PBEsol with a finer k-mesh on r²SCAN+rVV10 geometries gives a shorted FeCAP made of (001)-oriented Pca21 Hf0.5Zr0.5O2 and Mo(110) electrodes (8 cation planes thick, ordered alloy, bcc Mo strained to fit the film, abrupt single-domain model, polarization counted from cubic fluorite, with Sr in place of all the outermost cations and 1 O removed for each outermost cation at its top interface, polarized away from the top interface) (remark: the same calculation in HSE06 missed its lab check) an electron SBH at the interface on the tail side of the polarization vector of 1.96 eV, an electron injection barrier at the electrode to which the polarization points of 1.29 eV, a Φp (P pointing away from the interface) of 2.08 eV and an EF − EV at the interface that the polarisation points towards of 2.75 eV.
HSE06 band edges on the r²SCAN+rVV10 line-up predicts that a short-circuited TiN(111)/Al0.67Sc0.33N(0001)/TiN(111) capacitor with a wurtzite film and Ti-terminated electrodes (film 8 cation planes thick, ordered alloy, zigzag chains of the rarer cation, NaCl-structure TiN coherently strained to the film, abrupt single-domain model, Pt-substituted first metal plane of the top electrode, P toward the top interface) (remark: this method missed its lab check; the electrode is strained by up to 5.6%; an electrode reconstructed) has an electron SBH at the interface on the tail side of the polarization vector of 1.03 eV, an electron injection barrier at the electrode to which the polarization points of 2.67 eV, a Φp (P pointing away from the interface) of 3.26 eV and an EF − EV at the interface that the polarisation points towards of 1.61 eV.
self-consistent HSE06 on r²SCAN+rVV10 geometries gives t-BaTiO3(001) (space group P4mm) between Ni-terminated NiAl(001) electrodes in short circuit (17-cation-layer film, BaO termination, CsCl-structured NiAl strained to the film lattice, abrupt monodomain model) (remark: the same calculation in HSE06 missed its lab check; a hybrid is unreliable in the metal) an electron SBH at the interface on the tail side of the polarization vector of 1.20 eV, an electron injection barrier at the electrode to which the polarization points of 0.90 eV, a Φp (P pointing away from the interface) of 2.13 eV and an EF − EV at the interface that the polarisation points towards of 2.43 eV.
HSE06 band edges on the r²SCAN+rVV10 line-up predicts that a shorted capacitor of tetragonal (P4mm) PbTiO3 (001) between Al(001) electrodes (16 cation planes thick, ending in TiO2 below and PbO above, fcc Al strained to fit the film, abrupt single-domain model, polarized away from the top interface) (remark: this method missed its lab check; an electrode reconstructed; sensitive to the k-mesh; carriers spilled into the film in r2SCAN+rVV10, so barriers and fields reflect a pinned band edge, not the interface) has an electron SBH at the interface on the tail side of the polarization vector of 0.73 eV, an electron injection barrier at the electrode to which the polarization points of -0.05 eV, a Φp (P pointing away from the interface) of 2.12 eV and an EF − EV at the interface that the polarisation points towards of 2.90 eV.
PBEsol on r²SCAN+rVV10 geometries predicts that an MFM capacitor at V = 0 (film: Pca21 ZrO2 (001), both electrodes: ZrN (111) with Zr termination) (monodomain film of 8 cation layers, rocksalt ZrN electrodes strained to the film lattice, sharp interfaces, P relative to cubic fluorite) (remark: the same calculation in HSE06 missed its lab check; the electrode is strained by up to 6.2%; a band edge is near the Fermi level in r2SCAN+rVV10, so carriers may spill into the film; electrons in the film probably pin an interface's barrier) has an electron SBH at the interface on the tail side of the polarization vector of 0.65 eV and an electron injection barrier at the electrode to which the polarization points of 0.16 eV.
r²SCAN+rVV10 gives a shorted capacitor of tetragonal (P4mm) KNbO3 (001) between Ru-ended RuAl(001) electrodes (16 cation planes thick, ending in NbO2 below and KO above, CsCl-type RuAl strained to fit the film, abrupt single-domain model, polarized toward the top interface) (remark: the same calculation in HSE06 missed its lab check; the electrode is strained by up to 5.8%; sensitive to the k-mesh; carriers spilled into the film in r2SCAN+rVV10, so barriers and fields reflect a pinned band edge, not the interface) an electron SBH at the interface on the tail side of the polarization vector of 0.49 eV, an electron injection barrier at the electrode to which the polarization points of -0.28 eV, a Φp (P pointing away from the interface) of 1.48 eV and an EF − EV at the interface that the polarisation points towards of 2.25 eV.
HSE06 band edges on the r²SCAN+rVV10 line-up gives a short-circuited metal-insulator-metal stack (metal: Pt(111), insulator: wurtzite Al0.67Sc0.33N(0001)) (8 cation planes thick, ordered alloy with zigzag chains of the rarer cation, fcc Pt strained to fit the film, single domain, with 1/3 O added for each outermost cation at its top interface, polarized toward the top interface) (remark: this method missed its lab check; an interface reacted) an electron SBH at the interface on the tail side of the polarization vector of 2.00 eV, an electron injection barrier at the electrode to which the polarization points of 1.27 eV, a Φp (P pointing away from the interface) of 1.97 eV and an EF − EV at the interface that the polarisation points towards of 2.69 eV.
r²SCAN+rVV10 gives a shorted capacitor of polar (Pca21) Hf0.5Zr0.5O2 (001) between W(110) electrodes (8 cation planes thick, ordered alloy, bcc W strained to fit the film, single domain, polarization counted from cubic fluorite, with Sn in place of all the outermost cations at its top interface, polarized toward the top interface) (remark: the same calculation in HSE06 missed its lab check; an interface reacted) an electron SBH at the interface on the tail side of the polarization vector of 1.82 eV, an electron injection barrier at the electrode to which the polarization points of 2.41 eV, a Φp (P pointing away from the interface) of 2.86 eV and an EF − EV at the interface that the polarisation points towards of 2.27 eV.
HSE06 band edges on the r²SCAN+rVV10 line-up predicts that a short-circuited Ir(110)/ZrO2(001)/Ir(110) capacitor with a monoclinic (P21/c) film (single-domain abrupt model, 8 cation planes, clamped to the polar phase's lattice, twofold axis a along the polar phase's long axis, fcc Ir strained to the film) (remark: this method missed its lab check) has a mean of the top- and bottom-electrode barrier heights for electrons of 1.80 eV and a hole injection barrier averaged over the top and bottom electrodes of 3.49 eV.
r²SCAN+rVV10 gives a short-circuited VN(111)/Zn0.67Mg0.33O(0001)/VN(111) capacitor with a wurtzite film and N-terminated electrodes (thickness = 8 cation planes, lower-concentration cation in ordered zigzag chains, misfit strain applied to the rock-salt VN electrodes, abrupt interfaces and a single domain assumed) (remark: the same calculation in HSE06 missed its lab check; an electrode reconstructed) an electron SBH at the interface on the tail side of the polarization vector of 0.34 eV, an electron injection barrier at the electrode to which the polarization points of 0.84 eV, a Φp (P pointing away from the interface) of 1.80 eV and an EF − EV at the interface that the polarisation points towards of 1.31 eV.
LDA on r²SCAN+rVV10 geometries gives an MFM capacitor at V = 0 (film: Pca21 Hf0.5Zr0.5O2 (001), both electrodes: TiN (111) with Ti termination) (single-domain ordered alloy with 8 cation layers, abrupt contacts to rock-salt TiN strained to the film's lattice, zero of polarization at cubic fluorite, polarized away from the top contact, where 1/6 O is added per outermost cation) (remark: the same calculation in HSE06 missed its lab check; the film became distorted at an interface) an electron SBH at the interface on the tail side of the polarization vector of 0.72 eV and an electron injection barrier at the electrode to which the polarization points of 0.32 eV.
HSE06 band edges on the r²SCAN+rVV10 line-up predicts that a shorted capacitor of tetragonal (P4mm) KNbO3 (001) between V(001) electrodes (17 cation planes thick, ending in KO, bcc V strained to fit the film, started as one domain, polarity named as it started) (remark: this method missed its lab check; the electrode is strained by up to 5.8%; the film split into two opposed domains, so its polarization and field are only means; sensitive to the k-mesh; carriers spilled into the film in r2SCAN+rVV10, so barriers and fields reflect a pinned band edge, not the interface; rough, as the potential in the film isn't linear) has an electron SBH at the interface on the tail side of the polarization vector of -0.23 eV, an electron injection barrier at the electrode to which the polarization points of -0.23 eV, a Φp (P pointing away from the interface) of 3.10 eV and an EF − EV at the interface that the polarisation points towards of 3.11 eV.
r²SCAN+rVV10 gives an MFM capacitor at 0 V (ferroelectric: Pca21 Hf0.5Zr0.5O2 (111), both electrodes: Ir (111)) (6 cation planes thick, ordered alloy, fcc Ir strained to fit the film, abrupt single-domain model, polarization counted from cubic fluorite, with 1 O added for each outermost cation at its top interface, polarized away from the top interface) (remark: the same calculation in HSE06 missed its lab check) an electron SBH at the interface on the tail side of the polarization vector of 3.30 eV, an electron injection barrier at the electrode to which the polarization points of 2.35 eV, a Φp (P pointing away from the interface) of 1.22 eV and an EF − EV at the interface that the polarisation points towards of 2.17 eV.
spin-polarized r²SCAN+rVV10 on geometries relaxed without spin predicts that a shorted capacitor of polar (Pca21) Hf0.5Zr0.5O2 (001) between O-ended RuO2(100) electrodes (8 cation planes thick, ordered alloy, rutile RuO2 strained to fit the film, abrupt single-domain model, polarization counted from cubic fluorite, with 1 O removed for each outermost cation at its top interface, polarized away from the top interface) (remark: the same calculation in HSE06 missed its lab check; an electrode reconstructed; sensitive to spin) has an electron SBH at the interface on the tail side of the polarization vector of 2.13 eV, an electron injection barrier at the electrode to which the polarization points of 1.68 eV, a Φp (P pointing away from the interface) of 2.47 eV and an EF − EV at the interface that the polarisation points towards of 2.92 eV.
r²SCAN+rVV10 predicts that an MFM capacitor at V = 0 (film: Pca21 Hf0.5Zr0.5O2 (001), both electrodes: TaN (111) with Ta termination) (film 8 cation planes thick, ordered alloy, rock-salt TaN strained in-plane to the film, abrupt one-domain model, polarization measured against cubic fluorite, O depleted by 1/2 per outermost cation at the top interface, polarization toward the top interface) (remark: the same calculation in HSE06 missed its lab check; an electrode reconstructed) has an electron SBH at the interface on the tail side of the polarization vector of 0.97 eV, an electron injection barrier at the electrode to which the polarization points of 0.56 eV, a Φp (P pointing away from the interface) of 3.63 eV and an EF − EV at the interface that the polarisation points towards of 4.03 eV.
PBEsol with a finer k-mesh on r²SCAN+rVV10 geometries gives a short-circuited Al(001)/BaTiO3(001)/Al(001) capacitor with a tetragonal P4mm film (16 cation planes thick, ending in TiO2 below and BaO above, fcc Al strained to fit the film, started as one domain, polarized away from the top interface) (remark: the same calculation in HSE06 missed its lab check; an electrode reconstructed; carriers spilled into the film in r2SCAN+rVV10, so barriers and fields reflect a pinned band edge, not the interface) an electron SBH at the interface on the tail side of the polarization vector of -0.39 eV, an electron injection barrier at the electrode to which the polarization points of -0.13 eV, a Φp (P pointing away from the interface) of 2.20 eV and an EF − EV at the interface that the polarisation points towards of 1.94 eV.
TASK on r²SCAN+rVV10 geometries predicts that a shorted capacitor of wurtzite AlN (0001) between Ti-ended TiN(111) electrodes (8 cation planes thick, rock-salt TiN strained to fit the film, abrupt single-domain model, with 1 N added for each outermost cation at its top interface, polarized toward the top interface) (remark: the same calculation in HSE06 missed its lab check) has an electron SBH at the interface on the tail side of the polarization vector of 2.83 eV, an electron injection barrier at the electrode to which the polarization points of 3.86 eV, a Φp (P pointing away from the interface) of 3.20 eV and an EF − EV at the interface that the polarisation points towards of 2.17 eV.
spin-polarized r²SCAN+rVV10 on geometries relaxed without spin predicts that polar o-phase (Pca21) Hf0.5Zr0.5O2(001) with RuAl(110) top and bottom contacts shorted together (8 cation planes thick, ordered alloy, CsCl-type RuAl strained to fit the film, abrupt single-domain model, polarization counted from cubic fluorite, with 1/2 O removed and 1/2 N added for each outermost cation at its top interface, polarized away from the top interface) (remark: the same calculation in HSE06 missed its lab check) has an electron SBH at the interface on the tail side of the polarization vector of 1.64 eV, an electron injection barrier at the electrode to which the polarization points of 1.65 eV, a Φp (P pointing away from the interface) of 2.97 eV and an EF − EV at the interface that the polarisation points towards of 2.96 eV.
RPBE on r²SCAN+rVV10 geometries gives a short-circuited capacitor of tetragonal P42/nmc ZrO2(100) with Ta-terminated TaN(111) electrodes (thickness 8 cation planes, lattice fixed to that of the polar phase, pseudocubic notation, in-plane fourfold axis along the long axis of the polar phase, rocksalt TaN electrodes matched to the film, abrupt single-domain) (remark: the same calculation in HSE06 missed its lab check; an electrode reconstructed; a band edge may be pinned at the Fermi level) a mean of the top- and bottom-electrode barrier heights for electrons of 0.39 eV and a hole injection barrier averaged over the top and bottom electrodes of 3.75 eV.
HSE06 band edges on the r²SCAN+rVV10 line-up predicts that a short-circuited metal-insulator-metal stack (metal: Ni(111), insulator: wurtzite Al0.67Sc0.33N(0001)) (8 cation layers thick, ordered alloy with minority cations in zigzag chains, fcc Ni strained to match the film, abrupt interfaces, single domain) (remark: this method missed its lab check) has an electron SBH at the interface on the tail side of the polarization vector of 1.91 eV, an electron injection barrier at the electrode to which the polarization points of 1.98 eV, a Φp (P pointing away from the interface) of 2.29 eV and an EF − EV at the interface that the polarisation points towards of 2.23 eV.
spin-polarized r²SCAN+rVV10 on geometries relaxed without spin predicts that a short-circuited Cr(001)/PbZr0.5Ti0.5O3(001)/Cr(001) capacitor with a tetragonal P4mm film (16 cation planes thick, ending in (Zr,Ti)O2 below and PbO above, ordered alloy, bcc Cr strained to fit the film, abrupt single-domain model, polarized toward the top interface) (remark: the same calculation in HSE06 missed its lab check; sensitive to spin) has an electron SBH at the interface on the tail side of the polarization vector of 0.60 eV, an electron injection barrier at the electrode to which the polarization points of 0.15 eV, a Φp (P pointing away from the interface) of 2.20 eV and an EF − EV at the interface that the polarisation points towards of 2.66 eV.
TASK on r²SCAN+rVV10 geometries predicts that a shorted capacitor of polar (Pca21) HfO2 (111) between Ru(0001) electrodes (6 cation planes thick, hcp Ru strained to fit the film, abrupt single-domain model, polarization counted from cubic fluorite, with 1/2 O added for each outermost cation at its top interface, polarized away from the top interface) (remark: the same calculation in HSE06 missed its lab check) has an electron SBH at the interface on the tail side of the polarization vector of 3.27 eV, an electron injection barrier at the electrode to which the polarization points of 2.86 eV, a Φp (P pointing away from the interface) of 2.52 eV and an EF − EV at the interface that the polarisation points towards of 2.93 eV.
HSE06 band edges on the r²SCAN+rVV10 line-up gives a shorted capacitor of tetragonal (P4mm) KNbO3 (001) between Pt(001) electrodes (16 cation planes thick, ending in NbO2 below and KO above, fcc Pt strained to fit the film, abrupt single-domain model, polarized toward the top interface, reached by spontaneous reversal from the opposite polarity) (remark: this method missed its lab check; a band edge is near the Fermi level in r2SCAN+rVV10, so carriers may spill into the film) an electron SBH at the interface on the tail side of the polarization vector of 0.26 eV, an electron injection barrier at the electrode to which the polarization points of 0.34 eV, a Φp (P pointing away from the interface) of 2.65 eV and an EF − EV at the interface that the polarisation points towards of 2.58 eV.
r²SCAN+rVV10 gives an MFM capacitor at 0 V (ferroelectric: Pca21 Hf0.5Zr0.5O2 (111), both electrodes: Rh (111)) (6 cation planes thick, ordered alloy, fcc Rh strained to fit the film, abrupt single-domain model, polarization counted from cubic fluorite, with 1/2 O removed for each outermost cation at its top interface, polarized away from the top interface) (remark: the same calculation in HSE06 missed its lab check) an electron SBH at the interface on the tail side of the polarization vector of 1.79 eV, an electron injection barrier at the electrode to which the polarization points of 2.15 eV, a Φp (P pointing away from the interface) of 2.78 eV and an EF − EV at the interface that the polarisation points towards of 2.43 eV.
PBEsol with a finer k-mesh on r²SCAN+rVV10 geometries predicts that an MFM capacitor at V = 0 (film: Pca21 Hf0.5Zr0.5O2 (001), both electrodes: TaC (111) with C termination) (8 cation planes thick, ordered alloy, rock-salt TaC strained to fit the film, single domain, polarization counted from cubic fluorite) (remark: the same calculation in HSE06 missed its lab check; an electrode reconstructed; an interface reacted) has an electron injection barrier at the electrode to which the polarization points of 2.35 eV and an EF − EV at the interface that the polarisation points towards of 1.74 eV.
LDA on r²SCAN+rVV10 geometries predicts that a (001)-oriented ferroelectric PbZr0.5Ti0.5O3 film (P4mm) sandwiched between short-circuited TiN(001) electrodes (17 cation planes thick, ending in (Zr,Ti)O2, ordered alloy, rock-salt TiN strained to fit the film, abrupt single-domain model) (remark: the same calculation in HSE06 missed its lab check; the electrode is strained by up to 5.5%; carriers spilled into the film in r2SCAN+rVV10, so barriers and fields reflect a pinned band edge, not the interface) has an electron SBH at the interface on the tail side of the polarization vector of 0.18 eV, an electron injection barrier at the electrode to which the polarization points of -0.34 eV, a Φp (P pointing away from the interface) of 2.16 eV and an EF − EV at the interface that the polarisation points towards of 2.68 eV.
TASK on r²SCAN+rVV10 geometries predicts that a short-circuited metal-insulator-metal stack (metal: W(111), insulator: wurtzite Al0.86B0.14N(0001)) (8-cation-plane alloy film, zigzag-chain minority-cation order, W (bcc) strained to match, abrupt contacts, single-domain state) (remark: the same calculation in HSE06 missed its lab check) has an electron SBH at the interface on the tail side of the polarization vector of 3.81 eV, an electron injection barrier at the electrode to which the polarization points of 2.98 eV, a Φp (P pointing away from the interface) of 2.27 eV and an EF − EV at the interface that the polarisation points towards of 3.10 eV.
LDA on r²SCAN+rVV10 geometries predicts that a shorted FeCAP made of (111)-oriented Pca21 Hf0.5Zr0.5O2 and Ru(0001) electrodes (film 6 cation planes thick, ordered alloying, hcp Ru at the film's in-plane lattice constant, sharp monodomain, cubic fluorite reference for P, W monolayer substituting the top electrode's film-side first plane, polarization pointing from the bottom interface toward the top) (remark: the same calculation in HSE06 missed its lab check; the film became distorted at an interface) has an electron SBH at the interface on the tail side of the polarization vector of 1.45 eV, an electron injection barrier at the electrode to which the polarization points of 1.01 eV, a Φp (P pointing away from the interface) of 2.52 eV and an EF − EV at the interface that the polarisation points towards of 2.95 eV.
LDA on r²SCAN+rVV10 geometries predicts that an MFM capacitor at V = 0 (film: Pca21 Hf0.5Zr0.5O2 (001), both electrodes: IrO2 (100) with O termination) (8 cation planes thick, ordered alloy, rutile IrO2 strained to fit the film, abrupt single-domain model, polarization counted from cubic fluorite, with 1/2 O added for each outermost cation at its top interface, polarized toward the top interface) (remark: the same calculation in HSE06 missed its lab check; an electrode reconstructed) has an electron SBH at the interface on the tail side of the polarization vector of 3.17 eV, an electron injection barrier at the electrode to which the polarization points of 3.84 eV, a Φp (P pointing away from the interface) of 0.86 eV and an EF − EV at the interface that the polarisation points towards of 0.19 eV.
PBEsol with a finer k-mesh on r²SCAN+rVV10 geometries predicts that a short-circuited TiC(111)/ZnO(0001)/TiC(111) capacitor with a wurtzite film and Ti-terminated electrodes (8-cation-layer monodomain film, rock-salt TiC electrodes strained to match it) (remark: the same calculation in HSE06 missed its lab check; the electrode is strained by up to 5.7%; an interface reacted; sensitive to the k-mesh; a band edge is near the Fermi level in r2SCAN+rVV10, so carriers may spill into the film) has an electron SBH at the interface on the tail side of the polarization vector of -1.47 eV, an electron injection barrier at the electrode to which the polarization points of -0.05 eV, a Φp (P pointing away from the interface) of 2.17 eV and an EF − EV at the interface that the polarisation points towards of 0.75 eV.
LDA on r²SCAN+rVV10 geometries gives a short-circuited Pt(001)/BaTiO3(001)/Pt(001) capacitor with a tetragonal P4mm film (17 cation planes, BaO termination, platinum (fcc) strained to fit the film, abrupt single-domain model, lanthanum replacing every outermost cation at the top interface, polarization pointing away from the top) (remark: the same calculation in HSE06 missed its lab check) an electron SBH at the interface on the tail side of the polarization vector of 0.79 eV, an electron injection barrier at the electrode to which the polarization points of 0.93 eV, a Φp (P pointing away from the interface) of 0.99 eV and an EF − EV at the interface that the polarisation points towards of 0.85 eV.
LDA on r²SCAN+rVV10 geometries predicts that a Pt(001) top electrode / P4mm PbTiO3(001) / SrO-terminated SrRuO3(001) bottom electrode stack under short-circuit conditions (film 17 cation planes thick, TiO2-terminated, cubic perovskite SrRuO3 and fcc Pt both strained to fit the film, abrupt interfaces and a single domain, polarized downward) (remark: the same calculation in HSE06 missed its lab check; carriers spilled into the film in r2SCAN+rVV10, so barriers and fields reflect a pinned band edge, not the interface) has an electron SBH at the interface on the tail side of the polarization vector of 0.49 eV, an electron injection barrier at the electrode to which the polarization points of -0.36 eV, a Φp (P pointing away from the interface) of 1.09 eV and an EF − EV at the interface that the polarisation points towards of 1.94 eV.